Relaxed structures from a DFT study of atomic H adsorbed on Si-terminated tetragonal WSi2(112) precovered with 14.5 F per nm²

They can include metastable forms and reference structures, such as a clean host or a free molecule. Learned potentials proposed many of the starting structures, and made any amorphous part.

A slab (F18HSi60W24), relaxed in rev-vdW-DF2 with the first 48 atoms held:
103
Lattice="12.8777 0 0 -3.2607 9.6582 0 0 0 25" pbc="T T F"
Si 3.079 3.092 6
Si 9.518 3.092 6
Si -0.154 6.311 6
Si 6.285 6.311 6
Si 3.051 9.531 6
Si 9.49 9.531 6
Si 5.51 2.3 6.67
Si 11.949 2.3 6.67
Si 2.276 5.519 6.67
Si 8.715 5.519 6.67
Si -0.957 8.739 6.67
Si 5.482 8.739 6.67
W 1.479 1.485 7.322
W 7.918 1.485 7.322
W 4.685 4.705 7.322
W 11.124 4.705 7.322
W 1.451 7.924 7.322
W 7.89 7.924 7.322
Si 3.887 0.671 7.973
Si 10.326 0.671 7.973
Si 0.654 3.89 7.973
Si 7.093 3.89 7.973
Si 3.86 7.109 7.973
Si 10.299 7.109 7.973
Si 3.085 3.098 8.643
Si 9.524 3.098 8.643
Si -0.148 6.317 8.643
Si 6.29 6.317 8.643
Si 3.057 9.537 8.643
Si 9.496 9.537 8.643
W 5.493 2.283 9.294
W 11.932 2.283 9.294
W 2.26 5.503 9.294
W 8.699 5.503 9.294
W -0.973 8.722 9.294
W 5.465 8.722 9.294
Si 1.462 1.468 9.946
Si 7.901 1.468 9.946
Si 4.668 4.688 9.946
Si 11.107 4.688 9.946
Si 1.435 7.907 9.946
Si 7.874 7.907 9.946
Si 3.893 0.676 10.616
Si 10.332 0.676 10.616
Si 0.66 3.896 10.616
Si 7.099 3.896 10.616
Si 3.866 7.115 10.616
Si 10.304 7.115 10.616
W 9.501 3.073 11.218
W -0.193 6.304 11.203
W 6.283 6.296 11.235
W 9.483 9.507 11.239
W 3.09 3.1 11.283
W 3.036 9.525 11.257
Si 11.962 2.238 11.999
Si 5.506 2.293 12.013
Si 2.249 5.524 11.958
Si 8.708 5.496 12.005
Si 5.449 8.702 12.002
Si -1.014 8.761 12.049
Si 7.858 7.911 12.528
Si 1.492 1.509 12.551
Si 4.71 4.68 12.605
Si 7.901 1.508 12.659
Si 11.073 4.682 12.717
Si 1.416 7.928 12.758
W 0.662 3.91 13.107
W 3.861 7.109 13.132
W 10.35 0.7 13.195
W 3.936 0.76 13.225
W 7.165 3.94 13.23
W 10.319 7.188 13.28
Si -0.172 6.321 13.677
Si 9.542 3.1 13.773
Si 6.084 6.21 13.843
Si 3.107 9.459 13.815
Si 2.943 3.075 13.864
H 0.816 5.272 14.424
Si 8.783 8.902 14.467
Si 8.625 0.129 14.983
Si 11.584 1.791 15.043
F -0.308 3.157 15.008
F 9.481 6.037 15.118
F 3.034 6.239 15.058
F -0.407 9.491 15.13
F 6.141 2.838 15.182
F 0.119 0.786 15.31
Si 5.001 1.633 15.382
Si 8.22 4.941 15.388
Si -1.282 8.086 15.376
Si 3.329 4.668 15.578
F 8.271 8.417 15.913
F 5.406 8.488 15.935
F -0.115 7.15 16.044
F 8.306 1.286 16.058
F 5.665 0.581 16.408
F 8.933 3.969 16.448
F 4.695 4.908 16.351
F 7.295 5.817 16.364
F 11.073 1.904 16.541
F 3.992 2.328 16.46
F 2.172 4.497 16.651
F -2.083 8.436 16.707

A slab (F18HSi60W24), relaxed in rev-vdW-DF2 with the first 48 atoms held:
103
Lattice="12.8777 0 0 -3.2607 9.6582 0 0 0 25" pbc="T T F"
Si 3.079 3.092 6
Si 9.518 3.092 6
Si -0.154 6.311 6
Si 6.285 6.311 6
Si 3.051 9.531 6
Si 9.49 9.531 6
Si 5.51 2.3 6.67
Si 11.949 2.3 6.67
Si 2.276 5.519 6.67
Si 8.715 5.519 6.67
Si -0.957 8.739 6.67
Si 5.482 8.739 6.67
W 1.479 1.485 7.322
W 7.918 1.485 7.322
W 4.685 4.705 7.322
W 11.124 4.705 7.322
W 1.451 7.924 7.322
W 7.89 7.924 7.322
Si 3.887 0.671 7.973
Si 10.326 0.671 7.973
Si 0.654 3.89 7.973
Si 7.093 3.89 7.973
Si 3.86 7.109 7.973
Si 10.299 7.109 7.973
Si 3.085 3.098 8.643
Si 9.524 3.098 8.643
Si -0.148 6.317 8.643
Si 6.29 6.317 8.643
Si 3.057 9.537 8.643
Si 9.496 9.537 8.643
W 5.493 2.283 9.294
W 11.932 2.283 9.294
W 2.26 5.503 9.294
W 8.699 5.503 9.294
W -0.973 8.722 9.294
W 5.465 8.722 9.294
Si 1.462 1.468 9.946
Si 7.901 1.468 9.946
Si 4.668 4.688 9.946
Si 11.107 4.688 9.946
Si 1.435 7.907 9.946
Si 7.874 7.907 9.946
Si 3.893 0.676 10.616
Si 10.332 0.676 10.616
Si 0.66 3.896 10.616
Si 7.099 3.896 10.616
Si 3.866 7.115 10.616
Si 10.304 7.115 10.616
W 9.503 3.071 11.22
W -0.184 6.283 11.21
W 6.278 6.314 11.238
W 9.477 9.517 11.226
W 3.081 3.09 11.302
W 3.034 9.532 11.267
Si 11.935 2.252 12.012
Si 2.263 5.529 11.97
Si 8.727 5.531 11.996
Si -1.016 8.708 12.048
Si 5.44 8.716 12.009
Si 5.493 2.279 12.12
Si 1.438 1.438 12.51
Si 4.718 4.688 12.53
Si 7.864 7.95 12.503
Si 7.865 1.522 12.716
Si 11.106 4.694 12.728
Si 1.413 7.889 12.747
W 3.866 7.119 13.132
W 10.322 0.708 13.204
W 0.716 3.934 13.186
W 7.188 3.99 13.177
W 3.914 0.681 13.252
W 10.283 7.174 13.271
Si -0.157 6.303 13.732
Si 9.556 3.146 13.755
Si 3.069 9.466 13.849
Si 2.849 2.784 13.86
Si 6.014 6.128 13.865
Si 8.754 8.883 14.489
H 6.799 3.478 14.812
Si 8.582 0.121 14.992
F -0.352 3.125 15.043
Si 2.002 5.003 15.043
Si 11.527 1.77 15.071
F 9.348 6.007 15.122
F 2.891 6.407 15.106
F -0.462 9.24 15.092
F 3.494 4.023 15.191
F 0.06 0.739 15.326
Si 8.108 4.842 15.339
Si -1.422 7.925 15.454
Si 4.612 1.206 15.764
F 8.176 8.373 15.901
F 5.386 8.455 15.908
F 8.234 1.237 16.094
F 5.648 2.353 16.153
F -0.392 6.931 16.227
F 7.125 5.666 16.316
F 8.875 3.911 16.397
F 1.494 4.86 16.534
F 1.879 9.544 16.52
F 3.301 1.623 16.602
F 11.027 1.872 16.572
F -2.216 8.445 16.733

A slab (F18HSi60W24), relaxed in rev-vdW-DF2 with the first 48 atoms held:
103
Lattice="12.8777 0 0 -3.2607 9.6582 0 0 0 25" pbc="T T F"
Si 3.079 3.092 6
Si 9.518 3.092 6
Si -0.154 6.311 6
Si 6.285 6.311 6
Si 3.051 9.531 6
Si 9.49 9.531 6
Si 5.51 2.3 6.67
Si 11.949 2.3 6.67
Si 2.276 5.519 6.67
Si 8.715 5.519 6.67
Si -0.957 8.739 6.67
Si 5.482 8.739 6.67
W 1.479 1.485 7.322
W 7.918 1.485 7.322
W 4.685 4.705 7.322
W 11.124 4.705 7.322
W 1.451 7.924 7.322
W 7.89 7.924 7.322
Si 3.887 0.671 7.973
Si 10.326 0.671 7.973
Si 0.654 3.89 7.973
Si 7.093 3.89 7.973
Si 3.86 7.109 7.973
Si 10.299 7.109 7.973
Si 3.085 3.098 8.643
Si 9.524 3.098 8.643
Si -0.148 6.317 8.643
Si 6.29 6.317 8.643
Si 3.057 9.537 8.643
Si 9.496 9.537 8.643
W 5.493 2.283 9.294
W 11.932 2.283 9.294
W 2.26 5.503 9.294
W 8.699 5.503 9.294
W -0.973 8.722 9.294
W 5.465 8.722 9.294
Si 1.462 1.468 9.946
Si 7.901 1.468 9.946
Si 4.668 4.688 9.946
Si 11.107 4.688 9.946
Si 1.435 7.907 9.946
Si 7.874 7.907 9.946
Si 3.893 0.676 10.616
Si 10.332 0.676 10.616
Si 0.66 3.896 10.616
Si 7.099 3.896 10.616
Si 3.866 7.115 10.616
Si 10.304 7.115 10.616
W -0.187 6.305 11.197
W 9.481 9.504 11.238
W 3.072 3.098 11.275
W 9.521 3.099 11.304
W 6.289 6.287 11.267
W 3.031 9.518 11.25
Si 11.957 2.228 12.029
Si 5.461 2.284 11.982
Si 2.258 5.513 11.964
Si 8.699 5.493 12.019
Si 5.444 8.697 11.994
Si -1.017 8.762 12.043
Si 1.488 1.502 12.547
Si 7.859 7.898 12.536
Si 7.847 1.45 12.591
Si 4.714 4.703 12.642
Si 11.137 4.755 12.554
Si 1.404 7.917 12.742
W 0.658 3.91 13.113
W 3.847 7.104 13.128
W 3.929 0.747 13.221
W 10.338 0.705 13.228
W 7.121 3.868 13.169
W 10.333 7.185 13.275
Si -0.187 6.306 13.68
Si 2.947 3.078 13.848
Si 3.081 9.44 13.814
Si 9.307 2.919 13.903
Si 6.148 6.439 13.865
H 0.796 5.267 14.438
Si 8.766 8.87 14.475
Si 8.61 0.166 15
F -0.254 3.106 15.019
Si 7.903 5.301 14.994
Si 11.656 1.732 15.066
F 6.13 2.848 15.113
F 9.364 6.109 15.099
F 3.026 6.254 15.06
F -0.401 9.48 15.143
F 10.101 3.674 15.159
F 0.19 0.728 15.267
Si 4.993 1.645 15.357
Si -1.272 8.07 15.376
Si 3.362 4.682 15.552
F 8.274 8.395 15.939
F 8.293 1.38 16.034
F -0.095 7.136 16.034
F 5.37 8.575 16.019
F 4.749 4.942 16.288
F 5.679 0.617 16.394
F 4.012 2.365 16.447
F 7.64 5.051 16.539
F 11.206 1.749 16.589
F 2.239 4.498 16.66
F -2.071 8.395 16.715

A slab (F18HSi60W24), relaxed in rev-vdW-DF2 with the first 48 atoms held:
103
Lattice="12.8777 0 0 -3.2607 9.6582 0 0 0 25" pbc="T T F"
Si 3.079 3.092 6
Si 9.518 3.092 6
Si -0.154 6.311 6
Si 6.285 6.311 6
Si 3.051 9.531 6
Si 9.49 9.531 6
Si 5.51 2.3 6.67
Si 11.949 2.3 6.67
Si 2.276 5.519 6.67
Si 8.715 5.519 6.67
Si -0.957 8.739 6.67
Si 5.482 8.739 6.67
W 1.479 1.485 7.322
W 7.918 1.485 7.322
W 4.685 4.705 7.322
W 11.124 4.705 7.322
W 1.451 7.924 7.322
W 7.89 7.924 7.322
Si 3.887 0.671 7.973
Si 10.326 0.671 7.973
Si 0.654 3.89 7.973
Si 7.093 3.89 7.973
Si 3.86 7.109 7.973
Si 10.299 7.109 7.973
Si 3.085 3.098 8.643
Si 9.524 3.098 8.643
Si -0.148 6.317 8.643
Si 6.29 6.317 8.643
Si 3.057 9.537 8.643
Si 9.496 9.537 8.643
W 5.493 2.283 9.294
W 11.932 2.283 9.294
W 2.26 5.503 9.294
W 8.699 5.503 9.294
W -0.973 8.722 9.294
W 5.465 8.722 9.294
Si 1.462 1.468 9.946
Si 7.901 1.468 9.946
Si 4.668 4.688 9.946
Si 11.107 4.688 9.946
Si 1.435 7.907 9.946
Si 7.874 7.907 9.946
Si 3.893 0.676 10.616
Si 10.332 0.676 10.616
Si 0.66 3.896 10.616
Si 7.099 3.896 10.616
Si 3.866 7.115 10.616
Si 10.304 7.115 10.616
W 3.071 3.086 11.246
W 9.498 3.061 11.222
W 6.274 6.299 11.235
W 3.042 9.53 11.237
W 9.477 9.508 11.243
W -0.179 6.317 11.287
Si 11.959 2.223 12.029
Si 5.496 2.293 12.003
Si 2.259 5.502 11.991
Si 8.664 5.488 11.985
Si 5.439 8.696 12.005
Si -1.026 8.745 12.051
Si 1.479 1.488 12.516
Si 7.83 7.907 12.524
Si 1.466 7.974 12.55
Si 4.684 4.681 12.595
Si 7.884 1.497 12.656
Si 10.992 4.582 12.653
W 3.837 7.112 13.132
W 3.943 0.725 13.193
W 10.334 0.683 13.206
W 0.725 3.928 13.226
W 7.137 3.929 13.224
W 10.273 7.175 13.251
Si 2.998 2.959 13.792
Si 9.496 3.064 13.801
Si -0.434 6.036 13.757
Si 3.086 9.438 13.802
Si 6.034 6.184 13.866
H 4.029 3.995 14.299
Si 8.746 8.868 14.481
Si 8.595 0.12 14.973
F 2.601 0.096 15.065
Si 11.525 1.737 15.09
F -0.346 3.087 15.062
F 9.398 6.043 15.095
F 2.748 6.354 15.051
Si -1.249 8.202 15.087
F 6.078 2.829 15.216
F 0.312 7.57 15.189
F 0.044 0.72 15.409
Si 5.016 1.553 15.392
Si 8.169 4.925 15.384
Si 1.799 4.998 15.357
F 8.288 8.339 15.932
F 5.387 8.499 15.95
F 8.293 1.301 16.029
F 5.772 0.483 16.342
F 2.797 4.269 16.369
F 0.668 5.417 16.418
F 7.186 5.744 16.359
F 3.969 2.084 16.476
F 8.914 3.986 16.45
F 10.995 1.872 16.579
F -1.741 8.046 16.588

A slab (F18Si60W24), relaxed in rev-vdW-DF2 with the first 48 atoms held:
102
Lattice="12.8777 0 0 -3.2607 9.6582 0 0 0 25" pbc="T T F"
Si 3.079 3.092 6
Si 9.518 3.092 6
Si -0.154 6.311 6
Si 6.285 6.311 6
Si 3.051 9.531 6
Si 9.49 9.531 6
Si 5.51 2.3 6.67
Si 11.949 2.3 6.67
Si 2.276 5.519 6.67
Si 8.715 5.519 6.67
Si -0.957 8.739 6.67
Si 5.482 8.739 6.67
W 1.479 1.485 7.322
W 7.918 1.485 7.322
W 4.685 4.705 7.322
W 11.124 4.705 7.322
W 1.451 7.924 7.322
W 7.89 7.924 7.322
Si 3.887 0.671 7.973
Si 10.326 0.671 7.973
Si 0.654 3.89 7.973
Si 7.093 3.89 7.973
Si 3.86 7.109 7.973
Si 10.299 7.109 7.973
Si 3.085 3.098 8.643
Si 9.524 3.098 8.643
Si -0.148 6.317 8.643
Si 6.29 6.317 8.643
Si 3.057 9.537 8.643
Si 9.496 9.537 8.643
W 5.493 2.283 9.294
W 11.932 2.283 9.294
W 2.26 5.503 9.294
W 8.699 5.503 9.294
W -0.973 8.722 9.294
W 5.465 8.722 9.294
Si 1.462 1.468 9.946
Si 7.901 1.468 9.946
Si 4.668 4.688 9.946
Si 11.107 4.688 9.946
Si 1.435 7.907 9.946
Si 7.874 7.907 9.946
Si 3.893 0.676 10.616
Si 10.332 0.676 10.616
Si 0.66 3.896 10.616
Si 7.099 3.896 10.616
Si 3.866 7.115 10.616
Si 10.304 7.115 10.616
W 9.499 3.068 11.22
W 6.277 6.295 11.239
W 9.483 9.503 11.239
W 3.093 3.095 11.276
W -0.184 6.327 11.261
W 3.04 9.528 11.252
Si 11.965 2.224 11.994
Si 5.512 2.293 12.01
Si 2.228 5.517 11.992
Si 8.694 5.497 11.998
Si 5.45 8.698 12.005
Si -1.006 8.753 12.065
Si 1.501 1.495 12.534
Si 7.864 7.905 12.531
Si 4.705 4.673 12.606
Si 1.444 7.966 12.613
Si 7.898 1.499 12.657
Si 11.028 4.636 12.668
W 0.667 3.874 13.103
W 3.847 7.112 13.13
W 10.349 0.684 13.201
W 3.945 0.767 13.222
W 7.161 3.934 13.228
W 10.325 7.178 13.264
Si 9.524 3.071 13.785
Si -0.291 6.01 13.808
Si 6.066 6.198 13.849
Si 3.079 9.437 13.822
Si 2.956 3.079 13.851
Si 8.8 8.878 14.481
Si 8.613 0.114 14.981
F -0.275 3.092 15.009
F 2.979 6.252 15.033
F 2.689 0.042 15.085
Si 11.581 1.759 15.058
F 9.474 6.042 15.1
F 6.137 2.849 15.188
Si -1.18 8.146 15.222
F 0.091 0.723 15.373
Si 4.997 1.645 15.385
Si 8.222 4.942 15.381
Si 3.262 4.685 15.558
F 0.274 7.493 15.651
F 8.292 8.366 15.921
F 5.399 8.48 15.941
F 8.298 1.279 16.049
F 4.624 4.923 16.34
F 5.664 0.597 16.411
F 8.948 3.976 16.437
F 7.284 5.799 16.361
F 11.058 1.905 16.55
F 3.977 2.332 16.455
F 2.102 4.5 16.623
F -1.902 8.173 16.64
